A surface Hf atom (bonded to 6 O, and to N of the adsorbate; 1.1 Å below the adsorbate-free surface's top heavy atom) beside intact adsorbed SiMe3(NHSiMe3) on bare monoclinic HfO2(-111) (coverage 0.76 per nm²) was studied in HSE06 ΔSCF on r²SCAN+rVV10 geometries (remark: its lab check passed, but had no case like this; at best metastable, as a reacted form is lower; less sure for a transition metal in a compound), where its Hf 4f7/2 CLS relative to the substrate component equals 0.19 eV.